1. ScBi$_2$FeO$_6$ (R3), +0.75% uniaxial strain along [0001]: SCAN (remark: not the ground state) net moment 0.5 μB/atom
2. HfZrO4 (P-421m): r²SCAN energy of formation -3.8 eV/atom
3. cubic perovskite cesium lead fluoride, -0.75% biaxial strain in the (001) plane: mBJ calculated band gap 3.8 eV
4. Li$_2$AgIn (F$\bar{4}$3m): AM05 density of states within about 0.2 eV of the Fermi level 0.327 states/eV per atom, mean Fermi velocity 10.22 10⁵ m/s